First-principles data

Within the RPA on formation and cohesion (on r2SCAN's orbitals), YNi6Zn6 [Immm] is found to have a RPA cohesive energy of 3.11 eV/atom and a ΔE_f^RPA of -0.31 eV/atom.

fluorite CaF₂ was studied in the RPA on formation and cohesion (on r2SCAN's orbitals), where its RPA cohesive energy equals 5.19 eV/atom and its ΔE_f^RPA equals -4.19 eV/atom. In experiments on it, the cohesive energy is 1548 kJ/mol (enthalpy of atomization) and the formation enthalpy is -1215 kJ/mol, or -4.198 eV/atom (fluorite, 298 K).